First-principles data

monoclinic Ta4NbMo2C7 (Cm, #8), neutral C monovacancy (next to 1 Mo, 2 Nb and 3 Ta), 42-atom cell, from the pure elements
functional: PET-OMat-S (machine-learned potential)
E_form: 0.0 eV